DFT results

crystal; space group; case; theory; remark; result
the reaction NiCl2* → NiCl* + Cl* on Si-terminated NiSi2(111) precovered with 6.1 I per nm²; -; 1.15 nm² cell; optB88-vdW//rev-vdW-DF2; "the same calculation in rev-vdW-DF2 missed its lab check on clean surfaces' barriers; a bond is so stretched that an adsorbate may be little more than its pieces; further bonds break past the saddle"; intrinsic activation energy of the surface step, from the adsorbed reactant 0.11 eV
h-BN; P63/mmc; Mg(B)-Mg(B), at the measured lattice, charge -1, spin 1/2, about C1 symmetry, nucleus: B with 3 N at 1.38 to 1.46 Å, 1.38 Å from the atom with the most spin; HSE06; "this charge is never the stable one; in a test radical the isotropic part was over 25% off the all-electron value"; "isotropic ¹¹B hyperfine coupling constant -27.9 MHz; ¹¹B anisotropic hyperfine constant b (A∥ = a + 2b) 5.00 MHz"